With r2SCAN+rVV10 with HSE06 band edges, we obtain for Pmc21 AlGaN2(100) [wurtzite (11-20)] on Cmc21 Ca3Ti2O7(110) a valence band offset E_v(film) − E_v(substrate) of 1.16 eV and a conduction band offset E_c(film) − E_c(substrate) of 1.52 eV.

With r2SCAN+rVV10, we obtain for Zn₂SiO₄(213̄1) (R3̄) with a PbSe(111) (Fm3̄m) overlayer an interface separation energy of 0.91 J m-2, a shortest film–substrate distance of 2.28 Å and an interface dipole potential step ΔV of -0.90 eV.

Calculations on a CuAlTe₂(110) (I4̄2d)/CuInSe₂(110) (I4̄2d) junction with r2SCAN+rVV10 with HSE06 band edges (remark: this method missed its lab check) yield a conduction band offset E_c(film) − E_c(substrate) of 1.62 eV.

With r2SCAN+rVV10, we obtain for HgF₂(110) (Fm3̄m) with an InGaSb₂(100) (P4̄m2) [zincblende (110)] overlayer an interface separation energy of 1.71 J m-2, a shortest film–substrate distance of 1.80 Å and an interface dipole potential step ΔV of -0.83 eV.

With DFT (r2SCAN), we obtain for V₃B₂ on top of CdTe(110) a specific interface energy γ_i of 2.13 J m-2.

Calculations on TiN(100)/1L ZrS₂ with r2SCAN+rVV10 yield a rigid work of separation of 1.045 J m-2, an interface distance d of 2.741 Å, a contact work function of 2.917 eV and a vacuum level shift on adding the 2D layer of 2.323 eV.

With r2SCAN with HSE06 band edges, we obtain for Nb₃Au on top of 4H-SiC(0001̄) (remark: this method failed its lab check) an n-type barrier height of 1.27 eV and a p-type barrier height of 1.87 eV.

With r2SCAN with HSE06 band edges, we obtain for CuAl₂ on top of InAs(001) (remark: this method failed its lab check) an n-type barrier height of -0.69 eV and a p-type barrier height of 0.93 eV.

Calculations on Ti₂CCl₂/1L PdSe₂ with r2SCAN+rVV10 with HSE06 band edges (remark: this method failed a lab check: a barrier's change between two contacts, against spectra) yield an n-type barrier height of 0.988 eV and a p-type barrier height of 1.257 eV.

Calculations on amorphous InLuO₃ deposited on GaN with r2SCAN with hybrid band edges (remark: a learned potential made the glass; this method failed a lab check: barrier for electrons) yield an electron tunneling barrier of -0.685 eV.

With DFT (r2SCAN), we obtain for Pt(311) contact on GaN(101̄0) with Ga replaced by Sn at the interface (2.02×10¹⁴ atoms/cm²) (remark: a lone dopant may differ; an idealized interface; this method failed its lab check on Si and Ge) an electron Schottky barrier height of 1.18 eV and a Schottky barrier height for holes of 1.18 eV.

Calculations on Er₃Si₅ on top of GaP(110) with r2SCAN with HSE06 band edges (remark: this method failed a lab check: a barrier's change between two contacts on one III–V crystal; this method failed a lab check: a barrier's change between two nitrides or other such compounds on Si or Ge; 4f levels left out) yield an n-type barrier height of 1.12 eV and a p-type barrier height of 1.12 eV.

With r2SCAN+rVV10, we obtain for Fd-3m ZnGa2O4(110) on F-43m SiC(110) an interface separation energy of 2.36 J m-2, a shortest film–substrate distance of 1.65 Å and an interface dipole potential step ΔV of 0.20 eV.

Calculations on amorphous Si₀.₈Ba₀.₂O₁.₈ deposited on 4H-SiC with r2SCAN with hybrid band edges (remark: a learned potential made the glass; this method failed a lab check: barrier for electrons) yield an electron tunneling barrier of 2.246 eV.

With r2SCAN+rVV10, we obtain for CdSe(110) (F4̄3m) with an InF₃(101̄4) (R3̄c) overlayer an interface separation energy of 0.83 J m-2, a shortest film–substrate distance of 2.25 Å and an interface dipole potential step ΔV of 1.04 eV.

Calculations on PtSTe on HfSe2 with r2SCAN+rVV10 with HSE06 band edges (remark: this method failed a lab check: barrier for holes) yield a valence band offset E_v(bottom layer) − E_v(top layer) of -0.778 eV.